Simulation summary

tetragonal BaMoO$_4$(101)/rhombohedral GeSb$_2$Te$_4$(0001) heterojunction by r2SCAN+rVV10 with HSE06 band edges -> valence offset (film less substrate) -2.55 eV, conduction offset (film less substrate) 2.75 eV
cubic TmAu(100) deposited on orthorhombic SiS$_2$(010) by r2SCAN+rVV10 with HSE06 band edges (remark: this method failed a lab check: a barrier's change between two metals on one substrate; 4f levels left out) -> electron barrier 1.63 eV, hole barrier 2.25 eV
cubic SrN$_2$O$_6$(110)/cubic MgAl$_2$O$_4$(110) interface, coincidence cell 2 by r2SCAN+rVV10 -> work of separation 0.944 J/m², shortest distance across 1.87 Å, interface dipole 0.314 eV
cubic ZnSe(100)/PbFCl-type LaSF(001) interface by r2SCAN+rVV10 -> work of separation 0.906 J/m², shortest distance across 2.58 Å, interface dipole 0.301 eV
cubic Ca(111)/hexagonal Ru(0001) interface by r2SCAN+rVV10 -> work of separation 2.59 J/m², shortest distance across 2.77 Å, contact potential -2.16 eV
fcc Al(110)/chalcopyrite CuAlTe$_2$(110) interface by r2SCAN+rVV10 -> shortest distance across 2.43 Å, interface dipole -0.358 eV
Ga$_{0.5625}$In$_{0.4375}$As/In$_{0.75}$Al$_{0.25}$As$_{0.375}$P$_{0.625}$ grown on In$_{0.375}$Al$_{0.625}$As(001) by HSE06 + SOC -> electron barrier from the first layer into the second 0.420 eV, hole barrier from the first layer into the second 0.361 eV, calculated first layer's gap 0.719 eV, calculated second layer's gap 1.50 eV
orthorhombic CoAsS(120)/tetragonal CuInSe$_2$(101) heterojunction by r2SCAN+rVV10 with HSE06 band edges -> valence offset (film less substrate) -0.195 eV, conduction offset (film less substrate) 0.848 eV
orthorhombic Mo$_2$C(111)/cubic RbBr(100) interface by r2SCAN+rVV10 -> shortest distance across 2.82 Å, interface dipole 1.95 eV
cubic Si(110)/rhombohedral CuRhO$_2$(10-14) heterojunction, coincidence cell 2 by r2SCAN+rVV10 with HSE06 band edges -> valence offset (film less substrate) 0.746 eV, conduction offset (film less substrate) -0.430 eV
tetragonal CdGeAs$_2$(110)/trigonal CaMg$_2$N$_2$(10-11) heterojunction by r2SCAN+rVV10 with HSE06 band edges -> valence offset (film less substrate) 0.746 eV, conduction offset (film less substrate) -2.11 eV
P63/mmc Hf(10-11) on F-43m BeTe(110) by r2SCAN+rVV10 (remark: this method failed a lab check: work of separation) -> work of separation 1.86 J/m²
amorphous SiO$_2$/HfO$_2$ interface modified by an oxide layer of 50 at.% Be and 50 at.% W on a cation basis by r2SCAN meta-GGA (remark: a learned potential made the glass) -> threshold shift 0.001 V, added thickness 2.77 Å, energy per cation from its crystalline oxide 0.319 eV
Co on Ge(111) by r2SCAN with HSE06 band edges -> electron barrier 0.564 eV, hole barrier 0.0889 eV; vs expt.: Co on Ge: Schottky barrier for electrons = 0.5 eV (300 K, n-type)
F-43m BeSe(110) on P4mm PbTiO3(100) by r2SCAN+rVV10 with HSE06 band edges -> valence offset (film less substrate) 1.13 eV, conduction offset (film less substrate) 1.61 eV
MoTe2 on HgI2 by r2SCAN+rVV10 with HSE06 band edges (remark: this method failed a lab check: barrier for holes) -> hole barrier from the lower sheet into the upper -1.33 eV
fcc Au(111)/hexagonal Al$_5$C$_3$N(0001) interface by r2SCAN+rVV10 (remark: this method failed a lab check: work of separation) -> work of separation 1.12 J/m²
1L-MgI$_2$/1L-HfSSe by r2SCAN+rVV10 -> binding energy 11.0 meV/Å², spacing 3.69 Å, interface dipole -0.105 eV
P63mc CdS(11-20) on I-42d CuInS2(101) by r2SCAN+rVV10 -> work of separation 0.606 J/m², shortest distance across 2.52 Å, interface dipole -0.161 eV
cubic TiN(100)/rhombohedral KSmS$_2$(0001) interface, coincidence cell 2 by r2SCAN+rVV10 (remark: this method failed a lab check: work of separation) -> work of separation 0.236 J/m²
tetragonal SnO$_2$(100)/cubic SrTiO$_3$(100) heterojunction, coincidence cell 2 by r2SCAN+rVV10 with HSE06 band edges -> valence offset (film less substrate) -1.08 eV, conduction offset (film less substrate) -1.56 eV; vs expt.: the interface of SnO2 with SrTiO3: valence band offset = 0.85 eV (SrTiO3's edge is the higher)
L12 ScRh$_3$(111)/tetragonal CdAs$_2$(100) interface by r2SCAN+rVV10 -> shortest distance across 2.35 Å, interface dipole 0.689 eV
cubic Rb$_2$O(111)/chalcopyrite MgGeP$_2$(110) interface by r2SCAN+rVV10 -> work of separation 0.389 J/m², shortest distance across 3.41 Å, interface dipole -2.78 eV
P6222 NbSi2(10-11) on Immm Rb2PtS2(011) by r2SCAN+rVV10 -> shortest distance across 2.36 Å, interface dipole 2.47 eV
bcc Nb(110)/trigonal Te(10-10) interface by r2SCAN+rVV10 (remark: this method failed a lab check: work of separation) -> work of separation 2.93 J/m²
orthorhombic CoB(210) deposited on chalcopyrite CaGeN$_2$(001) by r2SCAN+rVV10 with HSE06 band edges (remark: this method failed a lab check: a barrier's change between two metals on one substrate) -> electron barrier 2.34 eV, hole barrier 1.67 eV
cubic ScPt$_3$(100)/rhombohedral KLaS$_2$(10-14) interface by r2SCAN+rVV10 -> shortest distance across 2.42 Å, interface dipole 1.97 eV
hexagonal WC(10-11)/δ-Ni$_2$Si(100) interface by r2SCAN+rVV10 -> work of separation 4.56 J/m², shortest distance across 1.90 Å, contact potential -0.645 eV
interface between Ag(001) and Ti-terminated 211 MAX-type Ti$_2$AlN(0001) by r2SCAN+rVV10 -> work of separation 3.17 J/m², work of adhesion (at most twice the metal's surface energy) 2.59 J/m², contact angle 0 degrees, spacing 2.30 Å
interface between Sb(0001) and zircon-type YVO$_4$(100) by r2SCAN+rVV10 with HSE06 band edges -> electron barrier 0.294 eV
rhombohedral RbYS$_2$(11-20)/cubic Si(100) interface, coincidence cell 2 by r2SCAN+rVV10 -> work of separation 1.00 J/m², shortest distance across 2.23 Å, interface dipole -2.33 eV
Ti$_4$N(130) surface [Cmmm] by r2SCAN meta-GGA -> work function 3.83 eV